DFT results

Ti₂WC₂Si in P6̄m2; r²SCAN; 300 K lattice-scattering resistivity in the basal plane 44.75 μΩ cm; phonon-limited electrical resistivity ρ_c at 300 K 49.56 μΩ cm; electron-phonon coupling parameter 0.821; average distance an electron travels between collisions at 300 K 4.564 nm
Hf₂Ta₃NbN₆ in P6̄m2; r²SCAN; 300 K lattice-scattering resistivity in the basal plane 43.90 μΩ cm; phonon-limited electrical resistivity ρ_c at 300 K 53.09 μΩ cm; electron-phonon coupling parameter 0.448; average distance an electron travels between collisions at 300 K 5.166 nm
TaNbSi₂C₄ in P3m1; r²SCAN; 300 K lattice-scattering resistivity in the basal plane 108.8 μΩ cm; phonon-limited electrical resistivity ρ_c at 300 K 96.64 μΩ cm; electron-phonon coupling parameter 0.813; average distance an electron travels between collisions at 300 K 2.723 nm
MgScTi₂N in P4/mmm; r²SCAN; 300 K lattice-scattering resistivity in the basal plane 34.26 μΩ cm; phonon-limited electrical resistivity ρ_c at 300 K 24.49 μΩ cm; electron-phonon coupling parameter 0.312; average distance an electron travels between collisions at 300 K 5.117 nm
HfCo₂Si₂ in I4/mmm; GGA-PBEsol; 300 K lattice-scattering resistivity in the basal plane 18.55 μΩ cm; phonon-limited electrical resistivity ρ_c at 300 K 7.603 μΩ cm; electron-phonon coupling parameter 0.217; average distance an electron travels between collisions at 300 K 10.43 nm
Zr₂Pd₄ZnAl in P3̄m1; r²SCAN; 300 K lattice-scattering resistivity in the basal plane 25.10 μΩ cm; phonon-limited electrical resistivity ρ_c at 300 K 31.91 μΩ cm; electron-phonon coupling parameter 0.481; average distance an electron travels between collisions at 300 K 4.902 nm
TaPt₂Ni in I4/mmm; r²SCAN; 300 K lattice-scattering resistivity in the basal plane 11.16 μΩ cm; phonon-limited electrical resistivity ρ_c at 300 K 8.418 μΩ cm; electron-phonon coupling parameter 0.180; average distance an electron travels between collisions at 300 K 13.50 nm
YCu₂Ge₂ in I4/mmm; GGA-PBEsol; 300 K lattice-scattering resistivity in the basal plane 12.83 μΩ cm; phonon-limited electrical resistivity ρ_c at 300 K 12.79 μΩ cm; electron-phonon coupling parameter 0.262; average distance an electron travels between collisions at 300 K 14.08 nm
CaLa2Se3 in P-3m1, on the lattice of BaLa2Se3; GGA-PBEsol; 300 K lattice-scattering resistivity in the basal plane 39.03 μΩ cm; phonon-limited electrical resistivity ρ_c at 300 K 198.6 μΩ cm; electron-phonon coupling parameter 0.327; average distance an electron travels between collisions at 300 K 5.630 nm
Cu3Rh2Pt in P3m1; r²SCAN; 300 K lattice-scattering resistivity in the basal plane 15.86 μΩ cm; phonon-limited electrical resistivity ρ_c at 300 K 22.84 μΩ cm; electron-phonon coupling parameter 0.454; average distance an electron travels between collisions at 300 K 4.614 nm
TaW₃Mo₃Al in R3; r²SCAN; 300 K lattice-scattering resistivity in the basal plane 53.68 μΩ cm; phonon-limited electrical resistivity ρ_c at 300 K 53.61 μΩ cm; electron-phonon coupling parameter 0.976; average distance an electron travels between collisions at 300 K 2.245 nm
AgSn₂ in I4/mcm, constrained to the AgIn₂ lattice; GGA-PBEsol; 300 K lattice-scattering resistivity in the basal plane 15.38 μΩ cm; phonon-limited electrical resistivity ρ_c at 300 K 14.09 μΩ cm; electron-phonon coupling parameter 0.724; average distance an electron travels between collisions at 300 K 7.161 nm
Y₃Cu₂Ag in P4/mmm; r²SCAN; 300 K lattice-scattering resistivity in the basal plane 22.27 μΩ cm; phonon-limited electrical resistivity ρ_c at 300 K 25.13 μΩ cm; electron-phonon coupling parameter 0.415; average distance an electron travels between collisions at 300 K 5.945 nm
NiCo₂SiGe in P6̄m2, at p = 3 GPa; GGA-PBEsol; 300 K lattice-scattering resistivity in the basal plane 12.13 μΩ cm; phonon-limited electrical resistivity ρ_c at 300 K 22.60 μΩ cm; electron-phonon coupling parameter 0.205; average distance an electron travels between collisions at 300 K 8.097 nm
TiNbGeC in P63mc; r²SCAN; 300 K lattice-scattering resistivity in the basal plane 22.92 μΩ cm; phonon-limited electrical resistivity ρ_c at 300 K 42.25 μΩ cm; electron-phonon coupling parameter 0.558; average distance an electron travels between collisions at 300 K 4.633 nm
ScGeS in P4/nmm; GGA-PBEsol; 300 K lattice-scattering resistivity in the basal plane 14.84 μΩ cm; phonon-limited electrical resistivity ρ_c at 300 K 212.7 μΩ cm; electron-phonon coupling parameter 0.670; average distance an electron travels between collisions at 300 K 6.579 nm